DFT results

We ran QSGW on TiSiO$_{4}$ (titanium orthosilicate) in I$\bar{4}$ (+1.5% biaxial strain in the (001) plane) and found that its computed minimum direct energy gap is 9.001 eV. We ran DFT (PBEsol) on half-Heusler CdLiP and found that its volume per atom is 18 Å³ per atom. When RbMgH2F in P4/mmm is calculated with CAM-B3LYP, the K$_{0}$ is 47 GPa. When PbSrSO$_{6}$ in P312 is calculated with vdW-DF2, the computed energy gap is 0.9 eV. We ran HISS+SOC on Hf2CP in P63/mmc and found that its density of electronic states g(E) within roughly 0.2 eV on either side of the Fermi level is 0.293 states/eV per atom. We ran DFT (r2SCAN) on Al$_{2}$Ag$_{3}$Zn$_{3}$ in P$\bar{6}$2m and found that its volume per atom is 16 Å³ per atom. When Hf2Ti2O in P4/mmm (+2% uniaxial strain along [110]) is calculated with rSCAN, the density of electronic states g(E) within roughly 0.2 eV on either side of the Fermi level is 0.698 states/eV per atom, the strain-induced change in total energy is 3.977 meV/atom and the σ (uniaxial, tension positive) is 4.344 GPa. We ran MACE-MPA-0 (machine-learned potential) on Al$_{2}$BNP$_{2}$ in Cm and found that its lowest zone-centre optic mode frequency (negative when imaginary) is 171.8 cm-1.